Computed values

compound, space group, system, theory, remark, result
CuInTeS (010), Cc, "terminated by Cu over S, from the bulk band edges", r²SCAN+rVV10, -, ionization potential 5.1 eV
famatinite (Cu3SbS4), -, isolated Mn impurity, r2SCAN, it replaces Sb; with a chemical potential of -0.85 eV for the replaced atom, solution energy referenced to the solute's elemental chemical potential -2.36 eV
zinc-blende SiGe, -, "F-vacancy pair (F_i–V_Si), an ordered alloy", HSE06, v_Si–F_i(-2) can rearrange into a lower defect; shallow levels aren't counted, lowest stable charge state q_min -2 e
Na14Mg2Te9, P-3, "Na on the Mg site (NaMg), in the growth that favours it most", r²SCAN+rVV10 with HSE06 band edges, further charges may be stable, E_form at the VBM (q = +1) 1.17 eV; E_form at the VBM (q = 0) 0.88 eV; E_form at the VBM (q = -1) 1.86 eV